Simulation summary

Calculations on the (10-10) 180° domain wall in wurtzite Al₀.₈₃₃Sc₀.₀₈₃Ga₀.₀₈₃N (zigzag inversion domain boundary (IDB*), single random configuration of 216 sites) with HSE06 on r²SCAN+rVV10 geometries (remark: not checked against measurements) yield a domain wall energy per unit area of 228 mJ/m² and an average activation energy per unit wall area for moving a flat domain wall by one step of 519 mJ/m².

Calculations on the reaction Ru(acac)3(g) + 3/2 CH3CH(CH3)OH(g) → Ru(s) + 3/2 CH3C(CH3)O(g) + 6 C2H4(g) + 3 CO2(g) (acac: acetylacetonate) with optB88-vdW//rev-vdW-DF2 (remark: this method missed its lab check, putting depositions too far uphill) yield a ZPE-uncorrected reaction energy (electronic energies only) of 4.13 eV, a ΔG at 200 °C with each gas at 1 bar of -2.55 eV, a ΔG at 300 °C with each gas at 1 bar of -3.81 eV and a ΔG at 400 °C with each gas at 1 bar of -5.05 eV.

Calculations on single Ru atom on suspended single-layer 1T-TiS₂ with one V_S in the top face with HSE06+rVV10 on r²SCAN+rVV10 geometries (remark: the same calculation in r2SCAN+rVV10 missed its lab check; a lower state that displaces an atom of the sheet isn't counted) yield a depth of the deepest binding site below the free-atom energy (positive if bound) of 4.52 eV and an energy of the lowest-energy site referenced to the adatom on the pristine sheet of -0.01 eV.

With one-shot HSE06 on r²SCAN+rVV10 orbitals and geometries, we obtain for a free-standing Hf₀.₅Zr₀.₅O₂ slab (parent phase: polar orthorhombic Pca21, orientation: (111), cation layers: 2) (polarization along the c axis, alternating Hf/Zr layers, coverage of 4 H₂O per 45 Å² on each surface) (remark: the same calculation in r2SCAN+rVV10 missed its lab check; includes the effect of the field from its faces' net charge) an integral adsorption energy per H₂O, starting from the uncovered film (negative for exothermic uptake) of -0.971 eV.

Calculations on dissociative electron attachment to gas-phase RhO₂ yielding O⁻ and RhO with r²SCAN-D4//ωB97X-D3(BJ) (remark: not checked against measurements) yield a thermochemical onset at 0 K of 3.14 eV.

With PBEsol (partly with r²SCAN force constants) + T-matrix and Boltzmann transport, we obtain for the point defect Liᵢ in bixbyite indium(III) oxide (+1 charge state, excluding phonon scattering by free carriers) (remark: the same calculation in r2SCAN missed its lab check on dopants that give free carriers; the defect's scattering is probably a little low) a threshold defect concentration (10% decrease in lattice thermal conductivity κ_lat, 300 K) of 1.9e+20 per cm³.

Calculations on gallium–scandium co-doped tetragonal ZrO₂ (P42/nmc), on 6.25% and 6.25% of cation sites respectively, with 3.12% of O sites vacant as compensation (unstressed, disorder represented by a single Zr₂₈Ga₂Sc₂O₆₂ quasirandom cell) with r²SCAN+rVV10 (remark: this method missed its lab check) yield an average low-frequency dielectric constant at constant strain of 30.2, a lowest eigenvalue of the clamped static dielectric tensor of 27.1, a middle principal static relative permittivity at fixed strain of 31.0 and a largest principal static εr at constant strain of 32.5.

Calculations on the point defect Fe_Si in silicon (Si) (charge 0, spin 2, about Cs symmetry, nucleus: Si with 4 Si at 2.34 to 2.36 Å, 3.87 Å from the atom with the most spin, mean of 2 alike) with DD-PBE0 on HSE06 geometries (remark: the isotropic part lacks core polarization) yield an isotropic hyperfine constant a(²⁹Si) of -4.28 MHz and an anisotropic ²⁹Si hyperfine constant b (A∥ = a + 2b) of -0.85 MHz.

Calculations on silicon-terminated MnP-type RhSi(100) with an atomically flat, uncontaminated surface (surface termination: first layer 0.73 Å above second layer ((Si)), primitive in-plane cell) with LAK + Boltzmann transport (remark: the same calculation in r2SCAN missed its lab check on pure metals) yield a fraction of drift momentum lost in surface scattering, 1 - p (0 if specular) of 0.644, an excess resistivity × film thickness per surface, thick-film limit, mean over current directions of 15.73 μΩ cm nm, a thickness-normalised excess resistivity Δρ·d for one surface of a thick film, current in the [010] direction of 7.41 μΩ cm nm, a thickness-normalised excess resistivity Δρ·d for one surface of a thick film, current in the [001] direction of 24.25 μΩ cm nm, a diffuse scattering fraction 1 - p before relaxation (0 for specular scattering) of 0.695 and a dρ/d(1/t) per surface in the thick-film limit for specularity parameter p = 0 of 24.41 μΩ cm nm.

Calculations on loss of one H atom from adsorbed CH₂N to the surface, forming HCN* and H*, on Si-terminated Mo₅Si₃(110) with RPBE//rev-vdW-DF2 (remark: not checked against measurements) yield a reaction energy with each species adsorbed separately of 0.45 eV.

With B2GP-PLYP-D3(BJ)//ωB97X-D3(BJ), we obtain for the gas-phase dissociative ionization e⁻ + ZnMe(iPr) → Zn(iPr) + CH3⁺ + 2 e⁻ (remark: not checked against measurements) a thermochemical onset at 0 K of 12.69 eV.

Calculations on a shorted Hf₀.₅Zr₀.₅O₂-based FeCAP (Pca21 phase, (111) orientation) with Cr(111) electrodes (single-domain ordered-alloy slab with 6 cation planes, bcc chromium strained to fit it, atomically abrupt interfaces, polarization measured from the cubic fluorite structure) with r²SCAN+rVV10 (remark: not checked against measurements; the electrode is strained by up to 6.0%) yield an out-of-plane polarization Pz of the film's central structure, evaluated at zero field with cubic fluorite as the reference of 37.9 μC cm⁻² and an out-of-plane strain at the film centre with respect to bulk constrained to the same in-plane lattice of -0.2 %.

Calculations on F⁻-mediated splitting of Si(GeH₃)₂(OH)-GeH₃ (SiGe model cluster) at its Si–Ge bond under aqueous conditions (3 additional explicit water molecules, 1 M etchant, associative mechanism) with r²SCAN-D4/SMD//B3LYP-D4 (remark: this method missed its lab check) yield a G_rel of the reactant complex (RC) at 25 °C, with the infinitely separated reactants set to zero of 14.7 kJ mol⁻¹, a first transition-state free energy referenced to the reactants at infinite separation (silicon–fluorine bond formation, 25 °C) of 42.7 kJ mol⁻¹, a G_rel of the 1st intermediate (adduct, T = 25 °C, referenced to separated reactants) of 30.4 kJ mol⁻¹, a Gibbs free energy change at 25 °C from the separated reactants to the second intermediate, with the bond broken and a new group bonded to the central atom of 41.7 kJ mol⁻¹, a G_rel of the 3rd TS (H transfer, T = 25 °C, zero at separated reactants) of 29.4 kJ mol⁻¹ and a free energy of the product complex with respect to the isolated reactants at 25 °C of -40.5 kJ mol⁻¹.

Calculations on the reaction NH* → H* + N* on N-terminated ε-TaN(10-11) with RPBE//rev-vdW-DF2 (remark: not checked against measurements) yield a reaction energy with each species adsorbed separately of -0.02 eV.

With PBEsol ΔSCF on r²SCAN+rVV10 geometries, we obtain for a surface Rh atom (bonded to 9 Rh, and to O of the adsorbate; 0.1 Å above the adsorbate-free surface's top heavy atom) beside intact adsorbed H2O on bare Rh(111) (coverage 1.01 per nm²) a Rh 3d5/2 core-electron binding energy (CEBE) from EF on a scale anchored to one measured line of 307.00 eV and a Rh 3d5/2 BE shift from the substrate signal of -0.22 eV.

With r²SCAN, we obtain for Cl trapped at a vacancy of Ti in TiN (Fm-3m) (remark: not checked against measurements; the small cell strains the interstitial, raising its energy) a log₁₀ cv for 50% Cl trapping at 100 °C (cv in vacancies per host atom) of -35.9, a log₁₀ cv for 50% Cl trapping at 400 °C (cv in vacancies per host atom) of -19.8 and a log₁₀ cv for 50% Cl trapping at 800 °C (cv in vacancies per host atom) of -12.4.